Computed values

Formula; Symmetry; System; Theory; Atomic volume [Å^3/atom]
In2Al4N5As; P3m1, No. 156; -; optPBE-vdW; 14.2
TiMoCo6; P-6m2, No. 187; (0001) plane strained biaxially by -1%; PBEsol; 10.9